crystal & symmetry & functional & remark & PI3–AsI3 mixing energy (R-3 endmembers as reference) [meV atom⁻¹] \\
\hline
AsI6P & R3 & PBE0 & doubtful: it includes the strain energy of another functional's geometry & 19.91 \\